First-principles data

Formula	Case	Theory	Remark	Infrared intensity (per cell, field normal to the surface) [km/mol]
(101)-oriented α-cristobalite SiO₂ with 2.4 O–TMS and 2.4 OH surface groups per 100 Å²	band of the symmetric C-H stretch of CH3 bonded to Si (12 modes per cell), 1.6 nm² supercell	r2SCAN+rVV10	not checked against measurements; one of several forms of this termination	16
hydrogen-terminated Si(001) 2×1 surface	band of the twist of BH2 bonded to two Ge (one mode per cell) at the reacting site after the step BH3(g) + H* → BH2* + H2(g) (at a surface Ge atom next to Ge), 2.4 nm² supercell	r2SCAN+rVV10	not checked against measurements; this method's intensities are noisy on Si and Ge, and weak ones by twofold or more; the product may have lower forms	0.1